DFT results

1. TlV2Br6 (C2/m): r2SCAN+U+rVV10 ΔHf -1.05 eV atom⁻¹